DFT-LDA predicts that a sheet of Hf2Sn2Te3SSe4 (remark: doubtful: it includes the strain energy of another functional's geometry) has an alloy formation energy referenced to the corresponding HfSnS₂Se₂ and HfSnTe₂Se₂ sheets of 3.978 meV per atom.